Relaxed structures from a DFT study of randomly placed Ir atoms on Al sites in Al3Sc (Pm-3m); 12.0 per 100 lattice sites, or 16% of the Al sites

They can include metastable forms, forms that only their symmetry keeps from distorting, and reference structures, such as a clean host or a free molecule. Many lattices were held, and may come from another functional. Learned potentials proposed many of the starting structures, and made any amorphous part.

A periodic cell (131 Al, 25 Ir and 52 Sc atoms), relaxed in PBEsol with the lattice free:
208
Lattice="0.0079 8.063 -12.1377 -0.0038 12.0887 8.088 16.151 0.0014 -0.0095" pbc="T T T"
Sc 16.106 8.052 -12.108
Al 10.126 7.921 -10.109
Al 2.008 7.978 -10.071
Al 6.087 8.022 -10.114
Al 14.126 8.013 -10.067
Al 12.203 10.042 -10.05
Al 4.026 10.081 -10.148
Al 8.108 10.056 -10.122
Al 16.056 10.051 -10.048
Ir 10.117 5.991 -8.186
Ir 2.032 6.079 -8.166
Al 6.078 6.037 -8.061
Sc 0.049 8.043 -8.056
Sc 8.092 8.047 -8.103
Sc 12.098 8.02 -8.092
Sc 4.046 8.057 -8.11
Ir 14.133 10.025 -8.097
Al 2.089 10.105 -8.065
Sc 0.022 12.108 -8.072
Sc 4.011 12.123 -8.115
Sc 8.09 12.104 -8.103
Sc 12.111 12.12 -8.096
Al 6.073 14.089 -8.068
Al 14.143 6.02 -8.021
Al 10.098 10.04 -8.007
Al 6.021 10.106 -7.963
Al 10.09 14.21 -8.018
Al 3.711 6.007 -6.165
Al 8.401 6.094 -6.16
Ir 8.08 14.098 -6.187
Ir 10.092 16.092 -6.19
Al 6.074 4.06 -6.073
Al 0.345 6.041 -6.095
Al 11.879 6.104 -6.125
Al 5.997 8.123 -6.055
Ir 10.129 8.114 -6.058
Al 14.159 8.182 -6.121
Al 8.155 10.025 -6.08
Al 12.12 10.049 -6.131
Ir 4.116 10.078 -6.08
Al 16.105 10.08 -6.111
Al 14.123 11.978 -6.133
Al 10.066 12.276 -6.055
Al 16.059 14.111 -6.066
Al 12.028 14.185 -6.109
Al 2.088 8.332 -6.017
Al 2.081 11.861 -5.991
Al 6.048 12.216 -6.046
Al 4.031 14.095 -6.019
Al 6.087 15.885 -6.02
Al 1.996 16.085 -6.036
Al 14.105 16.555 -6.032
Al 10.135 18.069 -4.289
Al 10.104 10.064 -4.18
Sc 8.175 15.967 -4.153
Sc 4.018 4.035 -4.064
Sc 8.059 4.085 -4.067
Sc 12.162 4.089 -4.053
Al 10.11 6.125 -4.061
Al 14.17 6.102 -4.098
Sc 4 8.116 -4.054
Sc 8.061 8.056 -4.052
Sc 12.148 8.086 -4.051
Al 6.042 10.134 -4.074
Sc 16.137 12.052 -4.055
Sc 8.075 12.191 -4.122
Sc 12.129 12.16 -4.07
Ir 5.999 14.091 -4.085
Ir 10.104 14.087 -4.097
Sc 12.068 16.093 -4.126
Al 6.093 18.096 -4.109
Al 2.032 18.215 -4.109
Sc 12.136 20.107 -4.058
Sc 0.017 4.063 -4.024
Al 2.081 6.038 -3.972
Al 5.977 6.081 -4.018
Sc 0.054 8.118 -4.044
Ir 2.047 10.12 -3.976
Sc 4.038 12.079 -4.036
Sc 4.012 16.127 -4.049
Sc 16.151 16.154 -4.049
Sc 4.086 20.134 -4.039
Al 14.169 10.1 -3.932
Al 1.946 14.11 -3.874
Ir 14.182 18.088 -3.941
Al 14.154 14.095 -3.777
Al 8.18 2.002 -2.117
Al 12.057 2.001 -2.122
Al 10.112 3.943 -2.117
Ir 4.073 6.069 -2.096
Al 12.069 10.113 -2.059
Al 8.001 10.171 -2.074
Al 1.895 11.985 -2.054
Al 10.156 12.382 -2.092
Al 4.245 14.03 -2.089
Al 7.873 14.024 -2.095
Al 10.159 15.949 -2.05
Al 6.09 16.071 -2.115
Al 14.115 16.14 -2.054
Al 0.101 1.949 -2.028
Al 3.89 1.952 -2.039
Al 5.994 4.105 -2.04
Al 14.147 4.052 -2.022
Al 0.051 6.061 -1.958
Al 8.096 6.055 -2.044
Al 12.142 6.072 -2.018
Al 5.976 8.018 -2.04
Al 2.006 8.104 -2.037
Al 10.094 8.11 -2.016
Al 14.201 8.146 -2.02
Al 4.009 10.142 -2.041
Ir 6.042 12.01 -2.034
Al 14.196 12.08 -1.999
Ir 0.026 14.166 -1.991
Ir 12.142 14.167 -1.953
Al 1.973 16.166 -1.978
Al 8.217 18.042 -2.02
Al 3.982 18.117 -1.992
Al 12.113 18.103 -2.038
Al 16.141 18.156 -2.011
Al 2.08 4.24 -1.936
Ir 16.122 10.058 -1.919
Al 14.155 14.111 -0.209
Al 2.013 1.925 -0.079
Al 6.055 2.025 -0.053
Al 14.122 1.996 -0.055
Al 5.992 6.053 -0.1
Al 6.014 10.113 -0.125
Al 1.98 14.128 -0.078
Al 10.116 1.975 -0.004
Sc 4.012 4.041 -0.001
Sc 8.094 4.021 -0.018
Sc 12.125 4.018 0
Sc 16.125 3.991 -0.006
Ir 1.94 6.022 0.019
Al 10.114 6.062 0.001
Sc 3.947 8.009 -0.046
Sc 0.04 8.061 0.022
Sc 8.069 8.09 -0.024
Sc 12.118 8.098 0.007
Al 1.974 10.05 -0.003
Sc 4.008 12.1 -0.003
Sc 8.078 12.094 0.016
Sc 12.133 12.099 -0.005
Sc 16.146 12.081 0.001
Al 6.047 14.044 -0.032
Al 10.145 14.067 0.002
Sc 0.03 16.144 0.031
Sc 4.049 16.091 -0.031
Sc 8.107 16.07 0.014
Sc 12.085 16.119 0.034
Al 14.13 6.101 0.101
Al 14.15 10.034 0.052
Al 10.129 10.121 0.051
Al 10.123 4.028 2.032
Al 1.969 4.057 1.971
Al 6.038 4.061 2.015
Al 0.095 6.128 1.98
Al 3.76 6.12 1.967
Al 8.092 6.06 1.981
Al 12.185 6.115 2.032
Al 6.013 8.003 1.989
Ir 14.17 8.018 1.965
Al 10.148 8.185 2.02
Al 3.937 10.005 1.992
Al 8.039 10.077 2.006
Ir 12.1 10.102 1.992
Al 14.096 11.948 2.022
Al 2.007 12.063 1.989
Al 6.03 12.086 2.027
Al 0.119 14.167 2.041
Al 3.929 14.153 1.998
Ir 2.032 16.076 2.042
Al 14.133 16.091 2.01
Al 14.137 3.937 2.086
Ir 1.97 8.145 2.068
Al 16.09 9.979 2.076
Al 10.154 12.031 2.105
Al 8.182 14.087 2.108
Al 12.035 14.092 2.137
Al 10.109 16.027 2.084
Al 14.14 6.085 3.91
Al 1.975 6.093 4.018
Sc 8.04 8.054 4.025
Sc 12.238 8.217 4.022
Al 2.024 10.065 3.998
Ir 14.267 10.098 4.014
Sc 8.038 12.044 4.035
Sc 12.198 11.966 4.047
Sc 4.011 12.08 4.016
Sc 16.147 12.098 4.001
Ir 10.135 14.035 4.048
Al 2.011 14.121 4.037
Al 6.022 14.117 4.042
Sc 4.013 8.041 4.069
Sc 16.112 8.06 4.058
Al 6.019 10.05 4.057
Al 14.162 14.116 4.063
Al 10.151 10.002 4.186
Al 8.113 10.012 6.041
Al 0.117 10.146 6.042
Al 6.062 12.104 6.048
Al 10.135 12.104 5.972
Al 3.913 10.128 6.053
Ir 12.059 10.134 6.083
Al 14.089 11.712 6.101
Ir 1.961 12.083 6.057
Sc 8.085 12.068 8.064

A periodic cell (131 Al, 25 Ir and 52 Sc atoms), relaxed in PBEsol with the lattice free:
208
Lattice="-12.1255 -8.0909 -4.0289 -8.0735 4.0406 12.0655 -4.0382 12.1247 -8.0455" pbc="T T T"
Sc -16.153 4.073 -12.003
Ir -14.086 4.014 -10.077
Al -12.021 6.042 -10.12
Al -14.17 6.064 -8.449
Sc -16.132 4.079 -8.088
Sc -12.123 4.06 -8.05
Sc -12.107 8.064 -8.06
Sc -8.078 8.09 -8.062
Al -10.112 6.082 -8.031
Al -6.045 10.102 -7.986
Al -14.06 -2.078 -7.918
Ir -14.143 1.955 -7.947
Al -16.114 1.961 -6.081
Al -12.208 2.023 -6.064
Al -14.14 3.944 -6.076
Al -18.186 4.061 -6.081
Al -6.035 12.301 -6.086
Ir -12.155 -2.057 -5.963
Al -10.207 -0.074 -6.002
Al -14.07 -0.037 -6.042
Al -8.131 2.023 -6.046
Al -10.124 4.033 -6.014
Al -16.056 6.074 -6.033
Al -12.168 6.065 -5.994
Al -8.071 6.08 -6.022
Al -6.062 8.112 -6.038
Al -14.033 8.197 -5.971
Al -10.169 8.24 -6.008
Al -8.231 10.164 -5.996
Al -3.793 10.143 -5.935
Al -18.165 1.958 -4.15
Sc -16.178 4.06 -4.061
Al -18.185 6.075 -4.069
Al -10.222 -2.07 -4.001
Al -14.061 -2.039 -4.015
Sc -16.133 -0.007 -3.985
Sc -12.122 0.036 -3.95
Sc -8.112 0.008 -4.032
Al -10.055 2.025 -3.966
Al -6.057 2.031 -4.033
Sc -12.109 4.04 -3.969
Sc -4.034 4.046 -4
Sc -8.073 4.057 -4.008
Sc -16.152 8.092 -4.012
Sc -8.138 8.096 -4.034
Sc -4.006 8.054 -4.016
Al -14.048 10.095 -4.04
Ir -10.04 10.1 -4.04
Sc -8.133 12.119 -4.042
Sc -12.202 -4.157 -3.868
Al -14.14 2.091 -3.924
Al -6.057 6.112 -3.92
Sc -11.999 8.168 -3.892
Al -6.05 10.049 -3.944
Al -14.049 6.026 -3.749
Al -10.135 6.071 -3.703
Al -10.169 -6.053 -3.631
Ir -12.202 -6.08 -1.984
Ir -14.179 -4.015 -1.97
Ir -10.038 -3.972 -1.987
Al -16.056 -2.082 -2.041
Al -12.1 -2.085 -1.959
Al -8.191 -2.04 -2.031
Al -14.132 -0.011 -1.988
Al -6.095 0.136 -2.041
Ir -7.999 2.02 -2.015
Al -3.909 2.039 -1.962
Al -16.104 2.078 -2.026
Al -6.072 3.917 -2.005
Ir -14.19 3.999 -1.961
Al -1.939 4.037 -1.975
Al -18.216 4.052 -2.035
Al -16.158 6.012 -2.031
Ir -12.107 6.02 -1.981
Al -20.239 6.057 -2.029
Al -4.073 6.126 -1.979
Al -8.006 6.182 -2.018
Ir -10.029 8.092 -1.95
Ir -6.018 8.103 -2.017
Al -18.203 8.159 -1.957
Al -14.073 8.162 -2.003
Al -8.152 10.003 -2.049
Ir -12.132 10.113 -1.98
Al -10.137 11.904 -2.046
Al -10.042 0.239 -1.919
Al -12.162 2.063 -1.936
Al -10.041 3.851 -1.931
Al -16.244 10.103 -1.943
Al -14.15 6.012 -0.155
Al -10.065 6.093 -0.182
Al -14.125 -6.01 -0.131
Al -6.078 6.103 -0.058
Sc -12.089 8.011 -0.068
Al -10.112 14.188 -0.112
Sc -16.182 -4.054 -0.035
Sc -12.095 -4.072 -0.031
Al -14.169 -2.08 -0.012
Al -10.051 -2.057 0.001
Sc -16.157 -0.01 -0.024
Sc -12.122 0.003 0.019
Sc -8.079 0.027 0
Sc -4.047 -0.009 0.005
Al -18.194 1.993 -0.033
Al -6.09 2.003 0.04
Ir -2.065 2.007 -0.027
Al -14.169 2.091 -0.024
Sc -20.236 4.02 -0.017
Sc -16.206 4.043 -0.002
Sc -8.066 4.029 -0.039
Sc -12.119 4.08 -0.028
Sc -3.994 4.051 0
Al -22.237 6.084 0.007
Sc -20.233 8.037 0.013
Sc -16.143 8.06 -0.03
Sc -8.073 8.094 0.005
Al -10.205 10.024 -0.04
Ir -18.232 10.087 0.018
Al -14.001 10.069 0.007
Sc -12.094 12.144 -0.043
Sc -8.098 12.123 -0.025
Al -6.123 -1.943 0.092
Ir -10.11 2.05 0.059
Al -18.16 6.043 0.089
Ir -8.1 -2.026 1.938
Ir -6.044 0.068 1.93
Al -10.044 4.087 1.923
Ir -8.086 6.036 1.932
Al -18.117 8.057 1.947
Al -16.248 10.11 1.911
Al -14.193 -3.982 2.005
Ir -16.094 -2.01 1.971
Al -12.105 -2.031 1.993
Al -14.201 -0.09 2.009
Al -18.124 -0.042 1.994
Al -10.057 -0.028 1.968
Al -20.216 1.988 1.988
Al -16.171 2.024 2.008
Al -11.98 2.029 1.963
Al -8.115 1.995 1.976
Al -4.002 2.034 1.957
Al -18.154 4.089 2.016
Al -14.217 4.16 2.01
Al -6.117 4.183 1.966
Al -12.089 6.028 1.984
Ir -16.17 6.077 1.979
Al -6.097 7.9 2.039
Al -14.159 8.049 1.97
Al -10.098 8.003 2.011
Ir -12.108 10.036 2.01
Al -8.066 10.093 1.98
Al -14.053 12 1.982
Al -10.175 11.988 1.982
Al -12.137 14.177 2.007
Al -22.213 4.006 2.056
Al -20.412 6.099 2.091
Al -18.108 -2.11 3.722
Al -14.217 -2.029 3.939
Sc -7.968 -0.112 3.937
Al -6.067 2.05 3.918
Al -18.12 6.073 3.899
Al -14.08 10.078 3.912
Al -10.159 10.056 3.91
Sc -16.177 -4.056 4.011
Sc -20.199 -0.097 3.957
Sc -12.124 -0.017 4.016
Al -14.144 2.016 4.014
Sc -20.193 4.037 4.003
Sc -12.117 4.047 4.005
Sc -8.075 4.085 3.969
Al -14.185 6.067 3.974
Sc -12.133 8.038 3.991
Sc -8.079 8.033 4.01
Sc -16.165 8.122 4.024
Sc -12.108 12.141 4.043
Sc -16.193 -0.003 4.061
Al -18.281 1.982 4.124
Al -10.048 2.042 4.102
Sc -16.192 4.011 4.05
Al -10.133 6.001 4.138
Al -5.997 6.009 4.17
Ir -6.063 3.992 5.95
Al -18.198 -3.972 6.024
Al -10.014 -0.16 5.995
Al -16.158 2.014 6.044
Al -12.059 2.062 6.005
Al -8.005 2.125 5.964
Al -4.171 2.053 5.984
Ir -10.079 3.985 5.972
Al -14.096 4.173 6.02
Al -8.091 5.945 6.01
Ir -12.175 6.095 6.009
Al -14.098 7.96 6.023
Al -10.156 8.041 6.013
Al -12.14 10.107 6.046
Al -20.301 -2.039 6.069
Al -16.139 -2.023 6.136
Al -14.153 -0.102 6.106
Al -18.314 0.037 6.06
Al -10.166 5.979 7.793
Al -10.062 2.059 7.858
Sc -16.202 0.034 8.046
Sc -12.055 0.03 8.019
Al -14.144 2.062 8.033
Sc -12.107 4.042 8.029
Sc -8.074 4.058 8.023
Al -14.109 -0.043 9.968
Al -12.069 2.026 10.04
Al -10.086 4.144 10.106

A periodic cell (131 Al, 25 Ir and 52 Sc atoms), relaxed in PBEsol with the lattice free:
208
Lattice="-4.0334 12.081 0.0048 0.0115 -0.0026 -16.1646 -16.1116 -4.0197 0.0108" pbc="T T T"
Sc -3.991 0.027 -16.153
Sc 0.006 -0.001 -16.155
Sc -16.145 0.011 -16.121
Sc -8.056 0.018 -16.146
Al -6.029 2.037 -16.118
Sc -8.042 4.049 -16.149
Ir -10.093 6.022 -16.134
Ir -10.095 10.053 -16.147
Al -14.126 -2.024 -16.029
Al -14.035 1.997 -16.04
Al -1.946 2.055 -15.911
Al -14.157 6.093 -15.878
Al -10.046 8.095 -14.251
Ir -16.036 -2.062 -14.156
Al -11.933 -2.096 -14.162
Al -6.042 -0.131 -14.187
Al -14.081 0.007 -14.152
Al -16.377 1.964 -14.2
Ir -12.054 2.017 -14.169
Al -14.052 3.952 -14.152
Al -10.132 3.997 -14.192
Al -18.076 4.1 -14.206
Al -6.039 4.235 -14.173
Al -8.15 6.046 -14.189
Al -3.808 5.993 -14.2
Al -11.961 6.104 -14.175
Al -6.039 7.883 -14.2
Al -18.115 7.984 -14.155
Ir -14.013 8.1 -14.154
Al -12.084 10.017 -14.183
Al -8.12 10.033 -14.221
Al -1.969 -0.038 -14.146
Al -10.11 0.086 -14.138
Al -8.02 2.029 -14.141
Al -4.026 2.087 -14.144
Ir -2.054 4.019 -14.14
Ir -16.182 5.999 -14.132
Al -4.066 10.013 -14.131
Al -1.932 2.055 -12.375
Al -14.14 6.104 -12.421
Al -14.128 -2.034 -12.305
Al -14.034 1.995 -12.255
Al -10.039 -2.059 -12.204
Sc -16.124 0.013 -12.155
Al -10.134 2.02 -12.201
Sc -16.078 4.012 -12.162
Sc -12.078 -0.037 -12.125
Sc -8.03 -0.01 -12.107
Sc -4.002 -0.026 -12.145
Al -6.012 1.994 -12.113
Sc -8.045 4.022 -12.117
Sc -4.018 4.043 -12.111
Sc -12.087 4.063 -12.109
Al -18.087 5.987 -12.102
Al -2.021 6.075 -12.074
Sc -16.119 8.046 -12.133
Sc -12.061 8.07 -12.111
Sc -8.033 8.075 -12.075
Sc -4.046 8.051 -12.13
Sc -4.034 12.05 -12.121
Al -10.051 6.1 -12.011
Al -6.04 6.087 -11.961
Al -10 10.008 -11.968
Al -6.065 10.027 -11.923
Al -16.27 -2.026 -10.071
Al -12.084 -2.029 -10.107
Al -14.116 -0.056 -10.115
Al -10.059 -0.025 -10.09
Al -12.097 2.007 -10.079
Al -8.039 1.995 -10.084
Al -3.877 2.01 -10.058
Al -16.203 2.081 -10.1
Al -14.085 4.044 -10.104
Al -10.066 3.99 -10.099
Al -6.014 3.983 -10.08
Al -2.014 3.965 -10.071
Ir -18.134 4.075 -10.137
Al -16.178 5.98 -10.105
Al -12.007 6.105 -10.091
Al -8.057 6.116 -10.093
Al -3.996 6.146 -10.1
Ir -10.082 8.035 -10.104
Ir -6.01 8.046 -10.092
Al -18.141 8.096 -10.12
Al -14.11 8.057 -10.078
Ir -8.028 10.141 -10.132
Al -5.955 -0.114 -10.043
Al -2.027 -0.103 -9.996
Al -11.911 10.013 -10.023
Al -4.084 9.964 -10.05
Al -18.142 2.104 -8.157
Al -18.12 5.974 -8.179
Al -10.022 6.115 -8.173
Al -6.058 6.098 -8.214
Sc -8.024 8.229 -8.219
Sc -16.081 -4.015 -8.071
Sc -4.008 -0.055 -8.09
Sc -16.14 0.014 -8.085
Sc -12.082 0.008 -8.069
Sc -8.031 -0.002 -8.066
Ir -1.976 2.003 -8.128
Sc -8.038 4.002 -8.064
Sc -4.021 4.035 -8.072
Sc -12.084 4.052 -8.053
Al -14.096 6.063 -8.071
Sc -16.143 8.024 -8.06
Sc -12.068 8.065 -8.05
Sc -4.071 8.065 -8.057
Al -10.128 -2.033 -7.978
Al -14.118 1.973 -7.993
Al -10.08 2.001 -8.03
Al -5.961 2.01 -8.02
Sc -16.086 4.035 -8.035
Ir -10.076 10.108 -8.03
Ir -5.978 10.099 -8.035
Al -14.005 -1.942 -7.75
Al -16.19 -1.955 -6.114
Al -2.067 0.114 -6.146
Ir -4.046 1.996 -6.068
Al -2.103 3.926 -6.093
Al -10.053 4.07 -6.059
Al -7.907 6.076 -6.052
Al -6.063 8.099 -6.05
Al -10.004 8.15 -6.112
Al -11.951 10.092 -6.094
Al -8.002 10.089 -6.099
Al -4.172 10.094 -6.08
Ir -11.998 -2.027 -6.01
Al -10.087 -0.098 -6.045
Ir -14.151 0.068 -6.033
Al -5.953 0.093 -6.034
Al -16.152 1.961 -6.01
Al -12.177 1.973 -6.035
Al -7.984 1.996 -5.989
Al -5.99 3.897 -5.964
Al -18.147 3.968 -5.987
Al -14.101 4.114 -5.97
Al -16.053 6.032 -5.971
Al -4.07 6.037 -5.99
Al -12.162 6.083 -5.979
Al -18.102 8.019 -6.022
Al -14.141 8.099 -5.963
Al -14.07 -1.944 -4.284
Ir -18.12 2.009 -4.057
Al -14.103 1.958 -4.092
Al -2.068 1.994 -4.115
Sc -4.045 4 -4.057
Ir -6.042 6.039 -4.057
Ir -14.134 6.071 -4.055
Al -10.049 6.079 -4.064
Sc -4.067 8.031 -4.053
Sc -16.121 -3.971 -4.041
Al -10.086 -1.957 -3.978
Sc -16.155 -0.01 -4.046
Sc -12.106 -0.018 -4.042
Sc -8.006 -0.006 -4.021
Sc -4.028 0.026 -3.997
Al -10.078 1.943 -3.961
Ir -6.105 2.013 -3.969
Sc -16.135 4.022 -4.034
Sc -12.046 4.029 -4.027
Sc -8.06 4.044 -4.04
Sc -16.16 8.087 -3.999
Sc -12.036 8.099 -4.024
Sc -8.043 8.079 -4.001
Al -10.045 10.076 -4.013
Al -18.226 6.045 -3.916
Al -5.984 10.089 -3.878
Al -14.102 4.137 -2.089
Al -6.046 4.136 -2.068
Al -16.05 6.042 -2.08
Al -4.041 6.014 -2.066
Al -14.087 7.948 -2.096
Al -16.164 -1.963 -2.014
Al -11.978 -1.966 -1.986
Al -8.039 -1.959 -1.955
Al -14.143 0.01 -1.981
Ir -10.063 0.025 -2.028
Al -6.034 0.006 -1.965
Al -1.968 -0.041 -2.003
Al -16.244 2.037 -2.029
Al -12.011 1.966 -2.036
Al -8.019 1.998 -2.044
Al -4.146 2.046 -2.041
Al -18.2 3.945 -2.023
Al -10.049 4.164 -1.95
Al -2.049 4.194 -2.041
Al -7.983 6.046 -1.987
Al -12.103 6.058 -2.038
Al -5.996 7.935 -2.017
Al -18.199 7.965 -1.986
Ir -4.02 9.967 -1.979
Al -10.062 7.987 -1.907
Al -8.189 10.063 -1.929
Ir -18.111 2.107 -0.05
Al -5.985 10.053 -0.119
Al -10.072 -2.001 0
Sc -12.089 -0.014 0.01
Al -10.122 1.979 -0.02
Sc -16.087 4.045 -0.012
Sc -12.115 4.05 -0.029
Sc -4.014 4.076 -0.005
Al -18.147 6.047 -0.009
Ir -6.035 6.048 -0.008
Sc -16.107 8.04 -0.008
Sc -12.111 8.047 -0.017
Sc -8.045 8.016 -0.015
Sc -4.028 7.997 0.001
